With spin-polarized r2SCAN+rVV10 on geometries relaxed without spin, we obtain for an orthorhombic (Pca2_1) Hf0.5Zr0.5O2(001) ferroelectric capacitor with O-terminated RuO2(100) electrodes at zero bias (8 cation planes thick, ordered alloy, rutile RuO2 strained to fit the film, abrupt single-domain model, polarization counted from cubic fluorite, with 1/2 H added for each outermost cation at its top interface, polarized toward the top interface) (remark: not checked against measurements; an electrode reconstructed; an energy is sensitive to spin; the reference film became distorted at an interface; includes any change in the interface's reconstruction) a hydrogenation energy of the interface relative to the stoichiometric one, referenced to H2 at 0 K, uncorrected of -0.71 eV per H added.